First-principles data

Task: estimate the optB86b-vdW result for Y2Ni2Ga (Immm).
Answer: density of states within about 0.2 eV of the Fermi energy 0.718 states/eV per atom